We ran HSE06 on SrGa2O4 [P21/c] and found that its calculated direct gap Eg^dir is 4.93 eV and its bandgap calculated with spin–orbit coupling (SOC) is 4.93 eV. As measured, SrGa2O4 (phase not stated) has an optical gap of 4.7 eV (optical absorption).
When Cu2CdCl4 [I-42m] is calculated with HSE06, the calculated energy band gap is 2.54 eV.
We ran r²SCAN on monoclinic AgAuS (silver gold sulfide) [P2_1/m] and found that its shear elastic modulus is 11 GPa and its Young's modulus E is 30 GPa.
We ran r²SCAN on AgCuZnSnTe4 [I-4] and found that its atomic volume is 30.3 Å³ per atom.
We ran Boltzmann equation in r2SCAN, with In's mass set to 69.7 on monoclinic In2Cu2TeS3 [C2] (temperature: 300, mass of: In, mass: 69.7) and found that its wave-like tunneling fraction of the lattice thermal conductivity at room temperature from the Boltzmann transport equation in r2SCAN with the mass of one element altered is 1.77 %, its four-phonon scattering fraction for heat-carrying modes at room temperature from the Boltzmann transport equation with r2SCAN and an altered atomic mass for one element is 15.9 %, its mean free path above which phonons carry half of the heat at room temperature (Boltzmann transport equation, r²SCAN, altered mass for one element) is 153.2 nm, its a-axis lattice thermal conductivity κ_lat at room temperature with mass substitution on one element (r2SCAN, phonon BTE) is 6.30 W m⁻¹ K⁻¹, its b-direction κph at room temperature from the Peierls–Boltzmann equation at the r²SCAN level, with one element assigned a different atomic mass is 5.97 W m⁻¹ K⁻¹ and its κL along c at room temperature (r2SCAN BTE, mass of one atomic species changed) is 6.07 W m⁻¹ K⁻¹.
We ran r²SCAN on CrAl7 [Cmmm] and found that its maximum local moment m_max is 3.06 Bohr magnetons, its magnetic polarization J is 0.00 T, its unsigned degree of spin polarisation at EF is 0.00 % and its min(E_non-FM) − EFM is -119 meV per magnetic atom.
When orthorhombic MgVO3 (magnesium vanadium oxide) [Cmcm] (temperature: 300, mass of: O, mass: 64.0) is calculated with Boltzmann equation in r2SCAN+U, with O's mass set to 64 (remark: without scattering by spins), the r2SCAN+U phonon thermal conductivity in the b direction at room temperature from the Boltzmann transport equation with one element's atomic mass changed is 6.48 W m⁻¹ K⁻¹ and the κph ∥ c (300 K, phonon BTE, r2SCAN+U, mass of one atomic species changed) is 10.03 W m⁻¹ K⁻¹.
When rhombohedral intermetallic Mn5Co2 [R-3m] is calculated with r2SCAN, with independent particles, the film extinction coefficient at 193 nm is 1.88, the 193 nm refractive index (RI) of the film is 1.14 and the film thickness required to reach an optical density of 3 at 193 nm is 59 nm.